crystal  space group  case  theory  magnetic moment of Cr (on the tighter site in the fault plane) [μB]  μ(Cr) far from the fault [μ_B]
ruthenium (Ru)  P6₃/mmc  Cr on Ru's site at the coherent twin boundary on (10-11)  r²SCAN  1.47  1.89